Computed values

the aqueous cleavage of the Si-O bond of Si(C(CH3)3)(CH3)2-OSiH3 (a cluster model of a silylated oxide or low-k film) by water (pure water, 3 explicit water molecules added, direct reaction, no adduct formed) was studied in ωB97M-V/C-PCM//B3LYP-D4 (remark: this method missed its lab check), where its Gibbs energy barrier at 25 °C (largest rise from the reactants or any minimum reached first) equals 172.8 kJ/mol and its log10 of the Eyring rate per bond in s⁻¹ (25 °C, in pure water) equals -17.5. Within r2SCAN, an H atom (neighbours In at 1.77 Å (which has 4 O), In at 2.05 Å (5 O), Zn at 2.22 Å (4 O); nearest O at 2.45 and 2.79 Å) at an O vacancy holding one H (charge +1; as H on metal; the missing O was bonded to 2 In and 2 Zn; nearest metals In at 1.8 Å, In at 2.1 Å, Zn at 2.4 Å, Zn at 2.7 Å and Zn at 2.9 Å) in amorphous In-Ga-Zn oxide (In:Ga:Zn = 5:1:6) (remark: such values missed their lab check, which had only other elements; a learned potential made the glass; includes a lasting rearrangement of the glass) is found to have a quadrupole coupling C_Q of ²H of 0.057 MHz and a field-gradient asymmetry η of 0.41.